First-principles data

tetragonal tungsten trioxide (space group P4/nmm) by DFT (PBE) => energy relative to the P-421m phase 3.99 meV atom⁻¹